DFT results

Crystal	Symmetry	Case	Method	Remark	Result
CaIn<sub>2</sub>Pb	P4/mmm	-	WC	-	electronic DOS in a window of about ±0.2 eV centered on the Fermi energy 0.453 states/eV per atom; average band velocity magnitude at E<sub>F</sub> 7.779 10⁵ m/s; G<sub>Hill</sub> 17.63 GPa; Young's modulus (Voigt–Reuss–Hill average) 46.37 GPa; elastic stiffness coefficient c<sub>11</sub> 62.00 GPa; elastic stiffness coefficient c<sub>12</sub> 33.13 GPa
Ag<sub>2</sub>PdO<sub>2</sub>	Immm	+2% biaxial strain in the (010) plane, other dimensions held	r²SCAN+rVV10	-	energy relative to the unstrained structure 6.985 meV per atom; mean in-plane stress (negative in compression) 4.171 GPa
CaScSb2	I4/mmm	+2.4% biaxial strain in the (001) plane	r²SCAN+rVV10	-	volume 29.0 Å^3/atom
Zn<sub>4</sub>SiGe<sub>3</sub>As<sub>8</sub>	C2	-	PBEsol	-	heat of formation -0.10 eV/atom
W<sub>3</sub>N	P6<sub>3</sub>22	at 6 GPa	PBEsol	-	volume 12.9 Å^3/atom
Tl<sub>2</sub>Te (thallium(I) telluride)	P-3m1	+1.5% biaxial strain in the (0001) plane	WC	doubtful: the gap is so narrow that the bands may be crossed or inverted	computed bandgap energy 0.07 eV
LiHTe	Pmc2<sub>1</sub>	-	r2SCAN	-	volume 23.5 Å^3/atom
bcc rhodium	-	-	r²SCAN+SOC	doubtful	electronic DOS in a window of about ±0.2 eV centered on the Fermi energy 1.533 states/eV per atom; max. atomic spin moment m<sub>s</sub> 0.768 Bohr magnetons
Sr<sub>2</sub>SI<sub>2</sub>	P-3m1	-	rev-vdW-DF2	-	computed bandgap energy 2.79 eV
Fe<sub>3</sub>Ir<sub>8</sub>	C2/m	+1.12% shear strain between [001] and [010]	PBEsol	-	magnetic moment 0.63 μ_B/atom
Ga<sub>3</sub>BN<sub>3</sub>As	Cm	at 9 GPa	r2SCAN	-	lattice constant a 11.98 Å; unit-cell parameter b 3.106 Å; c-axis lattice parameter 5.644 Å; mass per unit volume 5.984 g cm⁻³; mean distance to the closest neighbouring atom 1.813 Å; average As-site bond length (first coordination sphere) 2.008 Å
NaLi<sub>2</sub>CrO<sub>4</sub>	I-42m	at 10 GPa	r2SCAN	-	volume 9.6 Å^3/atom